Ca2ScReO6 (Fm-3m, no. 225); PBEsol (remark: doubtful); spin polarisation of the electronic states near the Fermi level 11.93 %; highest spin magnetic moment among all atomic sites 0.379 Bohr magnetons
FeCo2Ni (P4/mmm); PBEsol (remark: doubtful); spin polarisation of the electronic states near the Fermi level -42.25 %
FeCoB2 (Pmn2_1, no. 31); AM05 (remark: doubtful: the average over energy may be far from the value at the Fermi level itself, and can even change the other way); spin polarisation of the electronic states near the Fermi level -50.47 %
Bi2FeRuO6 (R3, no. 146), superlattice with 1/1 periodicity; WC; spin polarisation of the electronic states near the Fermi level 1.59 %; highest spin magnetic moment among all atomic sites 3.507 Bohr magnetons